Crystal; Space group; Functional; Result
TaV2Te6; C2/m; r2SCAN+rVV10; "Bader volume averaged over Ta sites 15.6 Å³; Bader volume averaged over V sites 11.5 Å³; Bader volume averaged over Te sites 33.0 Å³"
MoTa₄Hf; C2/m, no. 12; DFT (r2SCAN); "absorptive part of the interband relative permittivity at 0.5 eV 79; absorptive part of the interband relative permittivity at 0.75 eV 44; absorptive part of the interband relative permittivity at 1 eV 28; absorptive part of the interband relative permittivity at 1.25 eV 24; absorptive part of the interband relative permittivity at 1.5 eV 22; absorptive part of the interband relative permittivity at 2 eV 17"
Hg₂Mg₂SF₆; Fd3̄m, no. 227; r2SCAN + SOC; "valence-band spin splitting 0.00 meV; valence-band spin-splitting constant 0.00 eV Å; spin splitting of the conduction band 0.00 meV; k-linear conduction-band spin-splitting coefficient 0.00 eV Å"
Ba5Pt2O9(O2); C2/c; DFT (r2SCAN); elastic tensor component C46 2.2 GPa